{"formula": "MeOH adsorbed on a free monolayer of MoS2", "case": "coverage 0.72 per nm², intact", "xc": "r2SCAN+rVV10", "shortest non-bonded adsorbate O to surface S distance [Å]": 3.22, "maximum change in C–O bond length upon adsorption [Å]": 0.002, "maximum change in C–H bond length upon adsorption [Å]": 0.001, "maximum change in O–H bond length upon adsorption [Å]": 0.001}